Calculated properties

r²SCAN+D3(BJ) gives the neutral nitrogen vacancy (VN) in Mo1 N6 Ta5 [P6̄, no. 174] (36-atom cell) an electronic DOS in a window of about ±0.4 eV centered on the Fermi energy of 0.242 states/eV per atom.
MGGAC gives a (101̄0) surface slab of Cd2 Pr1 (about 9 Å thick, with In for the outermost Cd) a net magnetic moment μ of 1.0 μB/atom.
PBEsol predicts that a neutral Zr vacancy (next to 6 Bi, 1 Hf and 3 Zr) in HfZr3Bi4 [Pmmn] (32-atom cell) has an electronic DOS in a window of about ±0.4 eV centered on the Fermi energy of 0.628 states/eV per atom.
TM predicts that Ca substituting for Mg in SrMg2Rh2 [I4/mmm] (25% Ca) has an electronic DOS in a window of about ±0.4 eV centered on the Fermi energy of 0.614 states/eV per atom.
r2SCAN gives a neutral lithium interstitial (Liᵢ) in Pb4 S2 Se1 Te1 [P1̄, no. 2] (32-atom cell) a maximum host-atom displacement of 0.308 Å.
PBEsol+DMFT gives Ba2CuF6 [Cmce] a highest long-lived on-site d-electron moment in the paramagnetic (PM) phase of 0.946 Bohr magnetons and a maximum equal-time d-shell moment of 0.976 Bohr magnetons.
HSE06 predicts that the neutral tellurium vacancy (VTe) (site 1 of 5) in Cd4 Hg2 Se1 Te5 [P3m1, no. 156] (36-atom cell) has a mean outward displacement of first-shell atoms from the defect site of -0.079 Å and a maximum host-atom displacement of 1.927 Å.
HSE06 predicts that a substitutional molybdenum impurity at the germanium site (MoGe) in Ge1 O8 Zr3 [I4̄2m, no. 121] (1 in 4) has a calculated E_gap (HOMO-LUMO) of 3.184 eV and a total magnetic moment per cell of 2 Bohr magnetons.
r²SCAN+D3(BJ)-ATM gives a substitutional chlorine impurity at the selenium site (ClSe) (site 1 of 2) in S4 Se2 Sn3 [P3m1, no. 156] (1 in 14) (remark: doubtful) a ΔE_sub of -0.8 eV.
r2SCAN predicts that Pd substituting for Pt in L12 CrPt3 [Pm-3m] (1 in 24) has an electronic DOS in a window of about ±0.4 eV centered on the Fermi energy of 1.112 states/eV per atom, a spin polarisation near the Fermi level of 48.58 %, a total magnetic moment per cell of 23.57 Bohr magnetons and a largest local spin magnetic moment μ_spin of 3.152 Bohr magnetons.
BEEF-vdW gives a neutral carbon interstitial (Cᵢ) in Fe4 Sc1 Ta1 [F4̄3m, no. 216] (24-atom cell) an electronic DOS in a window of about ±0.4 eV centered on the Fermi energy of 0.868 states/eV per atom, a spin polarisation near the Fermi level of -14.69 %, a total magnetic moment per cell of 24.59 Bohr magnetons and a largest local spin magnetic moment μ_spin of 2.039 Bohr magnetons.
MS-B86bl predicts that the neutral palladium vacancy (VPd) (3-fold site) in Pd5 S2 [P1̄, no. 2] (28-atom cell) has an electronic DOS in a window of about ±0.4 eV centered on the Fermi energy of 0.587 states/eV per atom.